Task: estimate the vdW-DF-cx result for Cd2TeSe (Cm) (-3% uniaxial strain along [010]).
Answer: calculated direct band gap 0.441 eV

Task: estimate the PBE0@PBE result for BiNa₆SbO₈ (P2).
Answer: calculated direct band gap 3.631 eV